hexagonal rhenium diboride (10-10) (space group P6_3/mmc), 5.0 Å film | DFT-r2SCAN | mean density of states in a window of roughly ±0.2 eV centred on E_F: 0.300 states/eV per atom
lonsdaleite-type tin (10-10), 8.0 Å film, hydrogen-capped | DFT-PBEsol | surface energy γ relative to the bulk crystal and gas-phase H2: 0.405 J/m^2
Al3InP2Sb2 (space group Cm) | DFT-PBEsol | effective mass of electrons: 0.25 m₀
wurtzite aluminum phosphide (10-10) (space group P6_3mc), 13.4 Å film | DFT-PBEsol | computed direct gap E_g,dir: 1.822 eV; vs measured: bulk AlP (zincblende, F-43m): smallest direct gap 3.58 eV (300 K)
chalcopyrite magnesium silicon nitride, V(Si)×, 32-atom cell, from the pure elements | PET-OMat-S (machine-learned potential) | E_f: 11.02 eV
ilmenite-type potassium metaantimonate (11-20), 8.2 Å film | DFT-r2SCAN | ionization energy: 6.55 eV
TiNiSi2 (space group Pmn21) | WC | computed band gap E_g: 0.00 eV
Cs2ZrPAs (010) (space group Immm), 10.7 Å film | DFT-PBE | nearest-neighbor distance averaged over all atoms: 2.946 Å | geometric slab thickness excluding atomic radii: 9.229 Å | minimum atomic pair distance r_min: 2.506 Å